Computed values

otherwise H-passivated Si(001)-(2×1) surface, band of the bend of SiH bonded to three Si (2 modes per cell) at the reacting site after the step Si2H6(g) → Si2H5* + H* (at the two atoms of one dimer (bare Si and bare Si)), slab model with a cell area of 2.4 nm² / r2SCAN+rVV10 (remark: the product may have lower forms) / intensity-weighted average harmonic wavenumber 623 1/cm / harmonic frequency with H replaced by D 465 1/cm
amorphous SiO$_{2}$ surface carrying 4.1 × 10¹⁴ OH/cm², band of the bend of SiH bonded to two Cl and O (the lower in wavenumber of 2 such; one mode per cell) at the reacting site before the step O-SiHCl2* + H2O → O-SiHCl(OH)* + HCl (earlier: SiHCl3 binds at O-H and loses Cl as HCl), slab model with a cell area of 1.5 nm² / rev-vdW-DF2 (remark: such values missed their lab check in r2SCAN+rVV10; one small patch, and a learned potential made the glass) / wave number (harmonic) 772 1/cm